| Formula | Case | Functional | Remark | Relative stability of substitutional Mg (energy above the lowest-energy Mg state there) [eV] | ΔE(Mg_Al–V_Al) vs. the lowest-energy Mg configuration there [eV] |
|---|---|---|---|---|---|
| Mg diffusion along the coincidence interface of Al(111) with Ti-terminated TiN(111) | matched at 13:12 surface cells, rotated by 16.1°, TiN strained by -1.7% and -1.7% | GGA-PBEsol | the same calculation in r2SCAN missed its lab check; an idealized interface | 0.00 | 0.44 |